Simulation summary

Crystal & Symmetry & Theory & Offset of the lowest direct bandgap above the fundamental bandgap (HSE06 hybrid functional with spin–orbit interaction) [eV] & HSE06 energy gap without minus with spin-orbit interaction [eV] \\
\hline
Zn2GeSe4 & I-42m, no. 121 & HSE06 with spin-orbit coupling & 0.00 & 0.13 \\